Within r²SCAN+rVV10, a Pb_Li center (site 1 of 2) in lithium magnesium manganese fluoride (Li₂MgMnF₆) (R3, no. 146) (1 of 8 replaced) is found to have an energy of substitution of 5.80 eV.
Within DFT (PBEsol), a W_V center (site 2 of 4) in intermetallic Nb₃V₈Al (P3m1, no. 156) (1 of 24 replaced) is found to have an energy of substitution of 0.07 eV.